{"compound": "isolated Ru atom adsorbed on Cu(100) covered by two pseudomorphic Zn overlayers", "method": "r2SCAN+rVV10", "remark": "not checked against measurements; the search for paths was incomplete; a lower site may have been missed; the adatom is metastable, as it's lower once it enters or rearranges the surface; it may sink or react before it hops; the adatom is partly embedded, or the surface buckles under it; probably depends on the cell's size; the added element's arrangement is assumed", "lowest hopping diffusion barrier [eV]": 0.389}
{"compound": "N adatom on W(100)", "method": "PBEsol", "remark": "the same calculation in r2SCAN+rVV10 missed its lab check on barriers; probably depends on the cell's size", "lowest hopping diffusion barrier [eV]": 0.872}
{"compound": "Ir adatom on Mo(100)", "method": "r2SCAN+rVV10", "remark": "this method missed its lab check on barriers; the slab's magnetism may be an artefact", "lowest hopping diffusion barrier [eV]": 1.284, "exchange-mechanism migration barrier of the adatom at the surface [eV]": 1.099}
{"compound": "a single B adatom on Rh(111)", "method": "PBEsol", "remark": "the same calculation in r2SCAN+rVV10 missed its lab check on barriers", "lowest hopping diffusion barrier [eV]": 0.509}
{"compound": "S adatom on Au(100)", "method": "RPBE", "remark": "the same calculation in r2SCAN+rVV10 missed its lab check on barriers", "lowest hopping diffusion barrier [eV]": 0.345}
{"compound": "adsorbed H monomer on clean TaN(100) (cubic, distorted)", "method": "r2SCAN+rVV10", "remark": "this method missed its lab check on barriers; the slab's magnetism may be an artefact; a soft, vacancy-free slab, unlike the real crystal", "lowest hopping diffusion barrier [eV]": 0.716}
{"compound": "single Pb adatom on one-layer MoTe2", "method": "rev-vdW-DF2", "remark": "the same calculation in r2SCAN+rVV10 missed its lab check on barriers", "lowest hopping diffusion barrier [eV]": 0.089}
{"compound": "Ir adatom on Nb(100)", "method": "PBEsol", "remark": "the same calculation in r2SCAN+rVV10 missed its lab check on barriers", "lowest hopping diffusion barrier [eV]": 2.091, "exchange-mechanism migration barrier of the adatom at the surface [eV]": 1.405}
{"compound": "single Nb atom adsorbed on clean GaN(10-10)", "method": "rev-vdW-DF2", "remark": "the same calculation in r2SCAN+rVV10 missed its lab check on barriers; the adatom is metastable, as it's lower once it enters or rearranges the surface; assumes that the spin changes freely along the path", "lowest hopping diffusion barrier [eV]": 1.574, "second-lowest directional hopping barrier for surface diffusion [eV]": 3.899}
{"compound": "adsorbed W monomer on S-modified Pt(111) (¼ ML S)", "method": "r2SCAN+rVV10", "remark": "not checked against measurements; it has partly or wholly broken a bond of the surface; the program warned about an electronic state; the added element's arrangement is assumed", "lowest hopping diffusion barrier [eV]": 0.900}
{"compound": "isolated Co adatom on clean β-Si3N4(0001)", "method": "r2SCAN+rVV10", "remark": "this method missed its lab check on barriers; the adatom is metastable, as it's lower once it enters or rearranges the surface; assumes that the spin changes freely along the path; the surface is metastable, as it has a lower form", "lowest hopping diffusion barrier [eV]": 1.243}
{"compound": "Sn adatom on Ta(100)", "method": "PBEsol", "remark": "the same calculation in r2SCAN+rVV10 missed its lab check on barriers", "lowest hopping diffusion barrier [eV]": 1.658, "exchange-mechanism migration barrier of the adatom at the surface [eV]": 2.104}
{"compound": "single In atom adsorbed on clean TaC(100)", "method": "RPBE", "remark": "the same calculation in r2SCAN+rVV10 missed its lab check on barriers", "lowest hopping diffusion barrier [eV]": 0.156}
{"compound": "a single Sb adatom on monolayer WSe2", "method": "r2SCAN+rVV10", "remark": "this method missed its lab check on barriers", "lowest hopping diffusion barrier [eV]": 0.011}
{"compound": "lone Mn adatom on the bare (010) face of NiSi (space group No. 62 in the Pnma setting, b shortest)", "method": "r2SCAN+rVV10", "remark": "this method missed its lab check on barriers; the thin slab distorts; the surface is metastable, as it has a lower form", "lowest hopping diffusion barrier [eV]": 0.816}
{"compound": "Y adatom on Ni(111)", "method": "RPBE", "remark": "the same calculation in r2SCAN+rVV10 missed its lab check on barriers", "lowest hopping diffusion barrier [eV]": 0.062}
{"compound": "a single Ag adatom on monolayer 1T-HfSe2", "method": "rev-vdW-DF2", "remark": "the same calculation in r2SCAN+rVV10 missed its lab check on barriers", "lowest hopping diffusion barrier [eV]": 0.213}
{"compound": "a single N adatom on bare CoSi2(111), ending in a Si-Co-Si trilayer", "method": "rev-vdW-DF2", "remark": "the same calculation in r2SCAN+rVV10 missed its lab check on barriers", "lowest hopping diffusion barrier [eV]": 0.582}
{"compound": "single Ru adatom on monolayer h-BN under 3% of biaxial tension", "method": "r2SCAN+rVV10", "remark": "this method missed its lab check on barriers", "lowest hopping diffusion barrier [eV]": 0.421}
{"compound": "a single Mo adatom on Al(111) with Ru in a quarter of its top layer", "method": "r2SCAN+rVV10", "remark": "not checked against measurements; the adatom is metastable, as it's lower once it enters or rearranges the surface; the adatom is partly embedded, or the surface buckles under it; functionals disagree on its spin; the added element's arrangement is assumed", "lowest hopping diffusion barrier [eV]": 1.920}
{"compound": "isolated Mg adatom on H-terminated Ge(100)-(2×1) (one H per dimer atom)", "method": "r2SCAN+rVV10", "remark": "this method missed its lab check on barriers", "lowest hopping diffusion barrier [eV]": 0.185, "second-lowest directional hopping barrier for surface diffusion [eV]": 0.231}
{"compound": "single Ni adatom on Si(100)-(2×1), with one OH and one H on each dimer, and every OH on the same side of the row", "method": "PBEsol", "remark": "the same calculation in r2SCAN+rVV10 missed its lab check on barriers; it lies within the top layers, so is no ordinary adatom; the saddle lies beneath the surface", "lowest hopping diffusion barrier [eV]": 0.811}
{"compound": "isolated Ti adatom on monolayer WS2 under 1.5% biaxial tensile strain", "method": "rev-vdW-DF2", "remark": "the same calculation in r2SCAN+rVV10 missed its lab check on barriers; a closer site of lower spin may have been missed", "lowest hopping diffusion barrier [eV]": 0.607}
{"compound": "Mn/Ag(111) (single adatom, 1.5% biaxial tensile strain)", "method": "r2SCAN+rVV10", "remark": "not checked against measurements", "lowest hopping diffusion barrier [eV]": 0.048}